Computed values

Q: What does r²SCAN+rVV10 give for Mg3Se2S (Pm)?
A: The calculated Eg is 3.40 eV.

Task: estimate the HSE03 result for ZrNbFe2As2 (Pmn21).
Answer: calculated Eg 0.00 eV

Q: What does HSE give for the (100) surface of monoclinic Cu₂ZrS₃ (C2/m) (9.1 Å thick layer)?
A: The calculated Eg is 1.97 eV.

Q: What does HSE03+SOC give for TiSnSe2Te2 (P2/m)?
A: The calculated Eg is 0.00 eV.

Q: What does HSE give for the (110) surface of Ag2PbBr4 (C2/m) (8.5 Å film)?
A: The calculated Eg is 3.87 eV.

Task: estimate the r²SCAN result for the (100) surface of WTi3C4 (I4/mmm) (10.7 Å film).
Answer: calculated Eg 0.00 eV

Q: What does SCAN+rVV10 give for a (110) film of Ba₂CaTeO₆ (about 12 Å thick, with selenium in place of the outermost oxygen)?
A: The calculated Eg is 0.99 eV.

Task: estimate the HSE result for D022 MoNi3 (I4/mmm).
Answer: calculated Eg 0.00 eV

Q: What does HSE give for Zn2Ga3Al3 (C2/m)?
A: The calculated Eg is 0.00 eV.

Task: estimate the HSE result for the (100) surface of tetragonal Cs₂UO₄ (I4/mmm) (10.9 Å thick layer).
Answer: calculated Eg 2.93 eV

Task: estimate the N12 result for monoclinic Sr₆IrRhC₆P₄N₂ (Pm).
Answer: calculated Eg 0.26 eV

Q: What does HSE give for the (10-10) surface of Zr6Ga2Al (P-62m) (6.5 Å film)?
A: The calculated Eg is 0.00 eV.